DFT results

When PbSi11 in P3m1 is calculated with PBEsol, the C44 is 37.13 GPa, the νH is 0.286, the speed of sound (longitudinal, polycrystalline) is 6.429 km s⁻¹, the vt (polycrystal) is 3.522 km s⁻¹ and the Debye temperature from elastic constants is 421.9 K.
We ran PBE on KSrHfBiO6 in F-43m ((111)-plane biaxial strain: +0.75%) (remark: doubtful) and found that its hole effective mass (harmonic mean over directions) is 1.407 m₀.